| compound | space group | case | functional | remark | result |
|---|---|---|---|---|---|
| LiTlRuH6 | P312 | - | DFT-PBEsol | without LO-TO splitting | top optical phonon 1999 cm⁻¹ |
| FeInAl2 | I4/mmm | - | DFT-PBEsol | - | elastic constant C12 127.5 GPa; elastic constant C13 76.58 GPa; elastic constant C33 194.6 GPa; elastic constant C44 39.23 GPa; largest spin moment on one atom 0.467 μB; Poisson's ratio (Hill average) 0.351 |
| Hf₃SnO₈ | I-42m | (001) plane strained biaxially by +2.4% | r2SCAN+D3(BJ)-ATM | - | lowest optical phonon at the zone centre (negative if imaginary) 40.87 cm⁻¹; mean electronic relative permittivity 4.730; long-wavelength refractive index (mean over directions) 2.175; birefringence (extraordinary less ordinary index) -0.124 |
| Ga₆P₃As₂Sb | Pmm2 | - | PET-MAD-S 1.6 (machine-learned potential) | without LO-TO splitting | top optical phonon 366 cm⁻¹ |
| Sr₄SbPBr₂ | I-4m2 | P = 4 GPa | DFT-HSE06 | - | calculated band gap 1.39 eV |
| Cs2NaRhCl6 | Fm-3m | - | DFT-PBEsol | - | calculated band gap 1.28 eV |
| defect chalcopyrite MnGa₂Se₄ | - | (001) plane strained biaxially by -1.2% | DFT-r2SCAN | - | net moment 0.71 μB per atom |
| PdInSb | P3m1 | - | DFT-r2SCAN | - | density 8.499 g/cm³; mean distance to the nearest neighbour 2.712 Å; lattice constant a 3.570 Å; lattice constant c 6.070 Å; mean distance from the Pd site to its 6 nearest neighbours 2.726 Å |
| VPd₂Pt | P4/mmm | - | DFT-HSE06 | - | net moment 0.35 μB per atom |
| Ti₃Pt₂PdZn₂Al | Amm2 | - | DFT-HSE06 | - | volume 15.0 Å³ per atom |
| Hf2Pt2GaSb | I-42d | - | DFT-PBEsol | doubtful | mean electronic relative permittivity 16.95; mean lattice thermal conductivity at 300 K 11.97 W/(m K); lattice thermal conductivity across the c axis at 300 K 12.18 W/(m K); lattice thermal conductivity along the c axis at 300 K 11.56 W/(m K); mean lattice thermal conductivity at 300 K with a single isotope of each element 12.07 W/(m K); long-wavelength refractive index (mean over directions) 4.117 |
| La2Y2O4TeSe | Amm2 | -2% biaxial strain in the (001) plane | DFT-PBEsol | - | volume 18.9 Å³ per atom |
| In₅AlN₃P₃ | P3m1 | - | r2SCAN+SOC | - | energy of formation -0.20 eV per atom |
| LaY₂In | Pmm2 | - | DFT-PBEsol | - | density of states within about 0.2 eV of the Fermi level 1.404 states/eV per atom; mean Fermi velocity 2.369 10⁵ m/s; shear modulus (Hill average) 22.49 GPa; Young's modulus (Hill average) 57.73 GPa; Drude plasma energy (mean over directions) 3.285 eV; resistivity times mean free path, ρλ (mean over directions) 14.30 10⁻¹⁶ Ω m² |
| I4BrCl | P1 | - | PET-OMAD-S+D3(BJ) (machine-learned potential) | - | volume 35.0 Å³ per atom |
| GaZn₂Ge | R3m | at the lattice parameters of GaAl₂Ge | rev-vdW-DF2 | - | calculated band gap 0.00 eV |